Computed values

1. R-3m CuGaO2(01-12) on P63/mmc MoSe2(0001), fit 2: r2SCAN+rVV10 ideal work of separation (W_sep) 0.464 J/m2, closest atomic contact across the interface 3.03 Å, interface dipole potential 0.0976 eV
2. V(110) on HfO2(−111) (baddeleyite structure): r2SCAN+rVV10 separation between the metal and substrate slabs 1.29 Å
3. P6222 TaGe2(0001) on P63mc CuI(0001)A: r2SCAN+rVV10 (remark: this method failed a lab check: work of separation) ideal work of separation (W_sep) 1.01 J/m2
4. I41/amd LuPO4(110) on R-3m Ba3V2O8(0001): r2SCAN+rVV10 with HSE06 band edges Ev(LuPO4) - Ev(Ba3V2O8) -0.368 eV, Ec(LuPO4) - Ec(Ba3V2O8) 2.58 eV